{"compound": "HgZnSeTe", "space_group": "R3m", "method": "PET-MAD-S 1.6 (machine-learned potential)", "incompressibility [GPa]": 46}
{"compound": "Ti₂InC", "space_group": "P6₃/mmc", "method": "PW91", "volume per atom [Å³ per atom]": 15}